Computed values

Sc₅S₂(1 0 0) surface in C2/c, monoclinic | r2SCAN meta-GGA (remark: on (100), with the saddle 0.15 eV below the gas) | barrier to splitting gaseous H2 in r2SCAN: 0 eV
Zr3Cu3O in Fd-3m, (111) surface | r2SCAN meta-GGA (remark: on the Zr side of (111), with the saddle 0.45 eV below the gas) | barrier to splitting gaseous H2 in r2SCAN: 0 eV
CaCu₄Al₈(1 0 0) surface in I4/mmm, tetragonal | r2SCAN meta-GGA (remark: on the Al side of (100), next to Al and Cu) | barrier to splitting gaseous H2 in r2SCAN: 0.502 eV | energy of H2's fragments side by side in r2SCAN: -0.37 eV | transition-state energy for splitting H2 in r2SCAN: 0.50 eV
Ta₂Nb₅W₅(0 0 1) surface in C2/m, monoclinic | the study of a molecule's splitting in DFT (r²SCAN, on a path from the gas that only a learned potential relaxed) (remark: on the TaNbW side of (001)) | barrier to splitting gaseous H2 in r2SCAN: 0 eV
Cu₂HgGeSe₂S₂(1 0 0) surface in C2, monoclinic | r2SCAN meta-GGA (remark: on (100), next to Cu and S) | barrier to splitting gaseous H2 in r2SCAN: 1.494 eV | energy of H2's fragments side by side in r2SCAN: 1.45 eV | transition-state energy for splitting H2 in r2SCAN: 1.49 eV
Ni4Ga3Si in R3, (21-31) surface | r2SCAN meta-GGA (remark: on the NiGa side of (21−31), with the saddle 0.36 eV below the gas) | barrier to splitting gaseous H2 in r2SCAN: 0 eV
Mn5Ge3 in P63/mcm, (0001) surface | r2SCAN meta-GGA (remark: on (0001), next to Mn) | barrier to splitting gaseous H2 in r2SCAN: 0.401 eV | transition-state energy for splitting H2 in r2SCAN: 0.40 eV | energy of H2's fragments side by side in r2SCAN: -0.62 eV
Sr2Ta5O9 in P4/mmm, (001) surface | r2SCAN meta-GGA (remark: on the Sr side of (001), nearest to Sr) | barrier to splitting gaseous H2 in r2SCAN: 0.091 eV | transition-state energy for splitting H2 in r2SCAN: 0.09 eV
Ba₂ZrO₃(0 0 1) surface in Immm, orthorhombic | r2SCAN meta-GGA (remark: on (001), next to Ba and O) | barrier to splitting gaseous H2 in r2SCAN: 0.196 eV | energy of H2's fragments side by side in r2SCAN: 0.18 eV | transition-state energy for splitting H2 in r2SCAN: 0.20 eV
Sb₂AsS₂(2 0 1̄) surface in C2/m, monoclinic | r2SCAN meta-GGA (remark: on (20−1), next to As and Sb) | barrier to splitting gaseous H2 in r2SCAN: 1.61 eV | energy of H2's fragments side by side in r2SCAN: 1.38 eV | transition-state energy for splitting H2 in r2SCAN: 1.61 eV
Ti₃ZnO(1 3 0) surface in Cmcm, orthorhombic | r2SCAN meta-GGA (remark: on (130), with the saddle 0.34 eV below the gas) | barrier to splitting gaseous H2 in r2SCAN: 0 eV
CaZn2Sb2 in P-3m1, (0001) surface | r2SCAN meta-GGA (remark: on (0001), next to Sb and Zn) | barrier to splitting gaseous H2 in r2SCAN: 1.294 eV | energy of H2's fragments side by side in r2SCAN: 1.23 eV | transition-state energy for splitting H2 in r2SCAN: 1.29 eV